bare Ru(0001) surface, surface Ru atom (bonded to 9 Ru, and to F of the adsorbate; level with the adsorbate-free surface's top heavy atom; one of 6 alike) beside reacted F2 (split into 2 × F (on Ru)), coverage 0.99 per nm² by r2SCAN+rVV10 (remark: other products may be lower) -> minimum bond distance r_min(Ru–Ru) 2.57 Å, longest Ru–Ru bond length 2.74 Å, d(Ru–F_ads) 2.25 Å
short-circuited metal-ferroelectric-metal capacitor with (001)-oriented Pca21 Hf₀.₅Zr₀.₅O₂ and RhAl(110) electrodes, 8 cation planes thick, ordered alloy, CsCl-type RhAl strained to fit the film, abrupt single-domain model, polarization counted from cubic fluorite by RPBE on r2SCAN+rVV10 geometries (remark: the same calculation in HSE06 missed its lab check) -> electron Schottky barrier height with polarization pointing away from the interface 1.44 eV, conduction-band offset from the electrode Fermi level (P toward the interface) 1.82 eV, Schottky barrier for holes ΦBp (P away from the contact) 2.73 eV, hole barrier height for polarization directed toward the interface 2.34 eV
In adsorbed on free-standing single-layer 2H-MoS₂ by dielectric-dependent range-separated hybrid r2SCAN -> thermodynamically stable charge state with the Fermi level at mid-gap 1 e, highest accessible stable charge state q 1 e, lower limit of the stable charge-state range 0.00 e
gaseous BMe(AsH3), name: (arsine)(methyl)boron by B2GP-PLYP-D3(BJ)//ωB97X-D3(BJ) (remark: not checked against measurements; spin-contaminated; the ion is at best metastable) -> E(neutral) − E(anion) at the anion's equilibrium geometry 0.59 eV
a-InZnO (In:Zn = 1:1), In atom (bonded to 5 O; 2.59 Å from the defect) at interstitial H (charge -1; as a hydroxyl; nearest metals In at 2.6 Å, In at 2.6 Å, Zn at 2.7 Å, In at 2.7 Å and In at 2.9 Å) by HSE06 on r2SCAN geometries (remark: such values missed their lab check, which had only other elements; a learned potential made the glass; it may ionize in a larger cell; metals trap two of the electrons, and in HSE06 such forms are almost never as stable as charge +1) -> C_Q(¹¹⁵In) -310 MHz
pair of neutral B and Cd atoms in vacuum, lowest electronic state found, spin-unrestricted by scalar-relativistic LDA (remark: unlike r2SCAN's) -> number of unpaired electrons (nα − nβ) at r = 0.35 Å 1, number of unpaired electrons (nα − nβ) at r = 0.5 Å 1, number of unpaired electrons (nα − nβ) at r = 0.9 Å 1, number of unpaired electrons (nα − nβ) at r = 1 Å 1, number of unpaired electrons (nα − nβ) at r = 1.1 Å 1, number of unpaired electrons (nα − nβ) at r = 1.4 Å 1
β-Si₃N₄(0001) (6.0 NH₂/nm², 6.0 NH/nm²), Ga atom (in C2H7GaN; bonded to N and C, and to 2 N of the surface) of the adsorbed product of the step N-GaEt2* + NH3 → N-GaEt(NH2)* + C2H6 (earlier: GaEt3 binds at N-H and loses Et as C2H6), coverage 0.67 per nm² by r2SCAN ΔSCF on r2SCAN+rVV10 geometries (remark: not checked against measurements; the product may have lower forms) -> core-level Ga 2p3/2 binding-energy shift (relative to Ga bonded to 3 C in gaseous GaEt3) -2.08 eV, initial-state part of the Ga 2p3/2 shift (relative to Ga bonded to 3 C in gaseous GaEt3) -1.09 eV, final-state (screening) part of the Ga 2p3/2 shift (relative to Ga bonded to 3 C in gaseous GaEt3) -0.99 eV
a-InGaO (In:Ga = 2:1), H on metal at an O vacancy holding two H (charge 0) by r2SCAN (remark: such values missed their lab check, which had only other elements; a learned potential made the glass) -> mean magnitude of the ²H quadrupolar coupling constant C_Q over 4 sites 0.041 MHz, smallest absolute ²H quadrupole coupling constant C_Q among 4 sites 0.030 MHz, max abs(C_Q) for ²H over 4 sites 0.054 MHz, spread (1 s.d.) in the absolute value of the nuclear quadrupole coupling constant C_Q of ²H among 4 sites 0.010 MHz
gas-phase reaction V(OiPr)4 + H2O → V(OH)(OiPr)3 + iPrOH by r2SCAN-D4//PBE0-D3(BJ) (remark: not checked against measurements) -> reaction enthalpy at 298 K 16.4 kJ/mol
the 180° domain wall on (11-20) in R3c Li0.841Na0.159NbO3, the Y wall, one random arrangement of 220 sites by r2SCAN+rVV10 (remark: not checked against measurements) -> areal energy density of the domain wall 161 mJ/m², average barrier to domain-wall displacement by one step with the wall constrained to stay planar 32 mJ/m²
O vacancy in the vicinity of the a-InGaZnO₄/a-SiO₂ interface (model no. 2), 4.4 Å into the amorphous SiO2 from interface 2, at a site bonded to 2 Si by HSE06 (remark: one site in one model; a metastable level; this method missed its lab check) -> E(+1/0) − EV, with EV of amorphous InGaZnO₄ 0.51 eV, CTL (+1/0) depth below the a-InGaZnO₄ CBM 2.11 eV, E(+1/0) − EV, with EV of amorphous SiO₂ 1.48 eV, CTL (+1/0) depth below the a-SiO₂ CBM 5.99 eV
gaseous SnMe3(SiH3), name: trimethyl(silyl)tin by CCSD(T)//ωB97X-D3(BJ) (remark: not checked against measurements) -> vertical ionisation energy (VIE) 9.27 eV, adiabatic ionization energy (AIE) 8.39 eV
amorphous InGaZnO4 of low density (5.24 g/cm³), O atom (bonded to 1 In, 1 Ga and 1 Zn at 1.84 to 2.05 Å), defect-free, quenched sample 6 by r2SCAN (remark: such values missed their lab check; a learned potential made the glass) -> oxygen-17 quadrupolar coupling C_Q 4.48 MHz, asymmetry parameter of the nuclear quadrupole interaction 0.16
[MoO₄]²⁻(aq) + C₂H₄O₃(aq) ⇌ [MoO₃(C₂H₂O₃)]²⁻(aq) + H₂O, ligand, in any protonation state: glycolate by r2SCAN-D4/SMD//B3LYP-D4 with 12 explicit outer waters (remark: not checked against measurements, and ωB97M-V/SMD's mean absolute error on binding constants is 1.8 log units) -> log Keq at 25 °C 2.0
RuI₃ on the Al-terminated (100) surface of RuAl by RPBE//rev-vdW-DF2 (remark: the same calculation in rev-vdW-DF2 missed its lab check on binding energies; some starts fell apart, so it may be short-lived) -> free energy of adsorption with harmonic vibrational contributions at 200 °C and 10 Pa -2.94 eV, free energy of adsorption with harmonic vibrational contributions at 300 °C and 10 Pa -2.64 eV, free energy of adsorption with harmonic vibrational contributions at 400 °C and 10 Pa -2.35 eV
amorphous oxide with a metal composition of In:Ga:Zn = 2:2:1, O atom (bonded to 2 In and 1 Ga; 3.88 Å from the defect) at interstitial H (charge -1; as a hydroxyl; nearest metals Zn at 2.4 Å, Ga at 2.5 Å, In at 2.5 Å, In at 3.0 Å and Ga at 3.2 Å) by LAK on r2SCAN geometries (remark: such values missed their lab check; a learned potential made the glass; it may ionize in a larger cell; metals trap two of the electrons, and in HSE06 such forms are almost never as stable as charge +1) -> oxygen-17 quadrupolar coupling C_Q 4.38 MHz
an N vacancy near the interface of pseudomorphic Al0.25Ga0.75N on GaN(0001), 1.0 Å into the Al0.25Ga0.75N from interface 1, the Ga face, (0001), of GaN against Al0.25Ga0.75N, at a site bonded to 4 Ga by HISS (remark: one site in one model; shallow levels aren't counted) -> preferred charge state in the p-type limit (Fermi level at the GaN VBM) 3 e, stable defect charge state at EF = EC of GaN -1 e
antipolar Pbca phase of ZrO₂ with Mg substituted on 3.12% of the cation sites and 1.56% of the O sites vacant for charge compensation, clamped to the polar phase's (001) plane at +1% biaxial strain, in its own lowest orientation, one quasi-random Zr31MgO63 cell by HSE06 on r2SCAN+rVV10 geometries (remark: not checked against measurements) -> ΔE vs. polar Pca21 film -6.6 meV per formula unit
SiOCH model surface of methylated a-SiO₂ (2.8 Si-CH₃/nm², 1.4 OH/nm²), reaction O-H* + Ru(EtCp)2 → O-Ru(EtCp)* + EtCpH (Ru(EtCp)2 = bis(ethylcyclopentadienyl)ruthenium) at a full inhibitor layer of hexamethyldisilazane (bound by SiMe3(NHSiMe3) + H* → SiC3H9* + SiC3H11N; 0.7 per nm²), 1.45 nm² cell, gas at 10 Pa by transition-state theory on rev-vdW-DF2//r2SCAN+rVV10 (remark: not checked against measurements; one patch of a glass that a learned potential made; the slab may have a lower form; with estimated vibrations) -> Arrhenius activation energy of the surface reaction starting from the adsorbed state at 250 °C 2.32 eV, log10 of the first-order rate constant for reaction of the adsorbed species, in s⁻¹, at 250 °C -9.2, log10 of the rate constant of the reverse reaction in s⁻¹ at 250 °C 7.1, activation energy from the local Arrhenius slope for gaseous product desorption at 250 °C 1.46 eV, log10 of the first-order rate constant for desorption of the gaseous product in s⁻¹ at 250 °C 5.2, decadic logarithm of the reaction probability per incident molecule at 250 °C -24.2
monoclinic Hf₀.₅Zr₀.₅O₂, space group P21/c, doped with aluminum (6.25% of cation sites) and containing 1.56% compensating oxygen vacancies, clamped to the polar phase's (001) plane at 0% biaxial strain, in its own lowest orientation, one quasi-random Hf15Zr15Al2O63 cell by r2SCAN+rVV10 -> average Bader charge per Al atom 2.59 e, average Bader charge per Hf atom 2.72 e, average Bader charge per Zr atom 2.68 e, average Bader charge per O atom -1.37 e
CH₃OH(ads) → CH₃(ads) + OH(ads) on Co(0001) by harmonic transition-state theory on r2SCAN+rVV10//rev-vdW-DF2 (remark: the same calculation in rev-vdW-DF2 missed its lab check on barriers; the path may rise further; a lower path, on which other bonds change too, may exist; only an estimate, as no saddle converged) -> 200 °C forward rate constant, log10(k/s⁻¹) 3.7, 300 °C forward rate constant, log10(k/s⁻¹) 5.0, 400 °C forward rate constant, log10(k/s⁻¹) 6.0, log₁₀(k_−1/s⁻¹), reverse step, per site with θ = 1 for each reacting adsorbate, T = 300 °C -6.4, log10 of the reaction probability per gas-surface collision at 300 °C -5.1
[Bi(NH₃)₄(H₂O)₄]3+ (solvent: water), distorted dodecahedral, singlet by B3LYP-D4/C-PCM with no outer waters -> largest harmonic vibrational wave number ν̃ 3848 cm-1
COH* ⟶ CO* + H* at the Ni-terminated (100) facet of δ-phase Ni₂Si (lattice constants b < a < c) by optB88-vdW//rev-vdW-DF2 (remark: not checked against measurements) -> ΔE of reaction with adsorbates at infinite separation -1.62 eV
amorphous In2O3, O atom (bonded to 4 In; 3.09 Å from the defect) at an O vacancy (charge +2; the missing O was bonded to 4 In; nearest metals In at 2.2 Å, In at 2.4 Å, In at 2.4 Å, In at 2.7 Å and In at 4.0 Å) by HSE06 on r2SCAN geometries (remark: such values missed their lab check; a learned potential made the glass) -> oxygen-17 quadrupolar coupling C_Q -1.75 MHz